compound, symmetry, method, calculated smallest direct gap [eV]
AlO4P, #113, hybrid DFT (HSE06), 5.575